Computed values

Within r2SCAN+rVV10, tetragonal Pd₂Pb₂Ge(001) (#139) is found to have a surface energy of 0.30 J/m².

tetragonal PdAgH(101) (#123) (a different cut) was studied in DFT-r2SCAN, where its surface energy equals 0.94 J/m².

rhombohedral CaMo₂N₃(011̄5) (#160) was studied in r2SCAN+rVV10, where its surface energy equals 1.79 J/m².

hexagonal SrLa₂Cu₆(101̄3) (#191) was studied in DFT-r2SCAN, where its surface energy equals 0.89 J/m².

The (110) surface of Sc3AgN (Pm-3m) was studied in DFT-r2SCAN, where its surface energy equals 1.63 J/m².

Within r2SCAN+rVV10, the (0001) surface of 4H-SnS2 (P63mc) is found to have a surface energy of 0.13 J/m².

tetragonal KPdGe(001) (#129) was studied in r2SCAN+rVV10, where its surface energy equals 0.19 J/m².

cubic Li₂CdPb(331) (#216) was studied in DFT-r2SCAN, where its surface energy equals 0.49 J/m².